First-principles data

Task: estimate the PET-OMAD-S (machine-learned potential) result for the neutral gallium vacancy ($\mathrm{V_{Ga}}$) in Bi$_{5}$GaBa$_{2}$ (I4mm, no. 107) (32-atom cell, from the pure elements).
Answer: defect formation energy 0.19 eV

Task: estimate the LDA result for the neutral tungsten vacancy ($\mathrm{V_{W}}$) (next to 1 Ga and 9 Si) in GaW$_{2}$Si$_{3}$ (P4mm, no. 99) (24-atom cell, from the pure elements) (remark: doubtful: it includes the strain energy of another functional's geometry).
Answer: defect formation energy 3.67 eV

Q: What does r²SCAN give for a neutral tellurium antisite on the palladium site ($\mathrm{Te_{Pd}}$) in Pd$_{2}$Te$_{3}$ (R$\bar{3}$m, no. 166) (35-atom cell, Te-rich)?
A: The defect formation energy is 0.16 eV.

Q: What does PBEsol give for the neutral indium vacancy ($\mathrm{V_{In}}$) (site 2 of 3) in Ga$_{4}$In$_{3}$P$_{6}$As (Cm, no. 8) (28-atom cell, from the pure elements)?
A: The defect formation energy is 3.97 eV.

Q: What does BLYP+D3 give for a neutral P interstitial in AlPS4 (C2/m) (48-atom cell, from the pure elements) (remark: doubtful: it includes the strain energy of another functional's geometry)?
A: The defect formation energy is 2.71 eV.

Q: What does optB88-vdW give for a neutral arsenic antisite on the scandium site ($\mathrm{As_{Sc}}$) in ScAsTe (P4/nmm, no. 129) (24-atom cell, from the pure elements) (remark: doubtful: it includes the strain energy of another functional's geometry)?
A: The defect formation energy is 4.46 eV.

Q: What does PBEsol give for a neutral lanthanum antisite on the silver site ($\mathrm{La_{Ag}}$) in ZnAg$_{2}$La$_{5}$ (I4/mcm, no. 140) (32-atom cell, from the pure elements)?
A: The defect formation energy is 0.72 eV.

Task: estimate the mBEEF result for neutral interstitial boron ($\mathrm{B_{i}}$) in Sc$_{2}$NO (R$\bar{3}$m, no. 166) (28-atom cell, from the pure elements) (remark: doubtful: it includes the strain energy of another functional's geometry).
Answer: defect formation energy 3.62 eV